DFT results

* bare ruthenium(0001), bis(ethylcyclopentadienyl)ruthenium adsorbed on a full inhibitor layer of (dimethylamino)trimethylsilane (bound by SiMe3(NMe2) → SiC5H14N* + ½ H2; 1.9 per nm²), less one molecule per cell,, in-plane cell area 1.57 nm²: transition-state theory on rev-vdW-DF2//r2SCAN+rVV10 (remark: not checked against measurements; with estimated vibrations) kB T² d ln k_des/dT for molecular desorption at 250 °C 0.88 eV, 150 °C rate constant for desorption as the intact molecule, as log10(k/s⁻¹) 7.9, 250 °C rate constant for desorption as the intact molecule, as log10(k/s⁻¹) 10.0, 350 °C rate constant for desorption as the intact molecule, as log10(k/s⁻¹) 11.3